At the r2SCAN level, PtCu2Zn intermetallic (P4/mmm) shows a ρ_calc of 12.50 g/cm^3, an E_compound − E_competing phases of -17 meV/atom, a cohesive energy of 4.07 eV/atom and a total density of states (TDOS) at E_F of 0.19 per eV per atom.
At the r2SCAN+U+rVV10 level, a (001)-oriented surface of copper aluminum oxide (Cu7Al2O10) (P-1) shows a surface energy of 0.82 J m⁻².
According to r2SCAN, GdCo2AsN (Cmcm) has a shear modulus μ of 81 GPa and a Young's modulus of elasticity of 206 GPa.
At the r2SCAN+U level, neutral Vac_O in LaMnSbO6 (P312) shows a total magnetic moment difference (cell with one vacancy minus perfect cell) of 0.00 Bohr magnetons.